DFT results

formula	space group	theory	MLIP-relaxed volume (no DFT relaxation) [Å³ per atom]	energy of formation ΔEf from a machine-learned interatomic potential at the geometry optimized with that potential rather than DFT [eV per atom]	MLP-predicted formation energy with respect to competing phases for a structure relaxed by the MLP only, without DFT [meV atom⁻¹]
Ti11Ta3Mo6Pt2Au6C16	R-3m	a learned potential, on a structure that the potential relaxed and DFT didn't	12.00	-0.573	74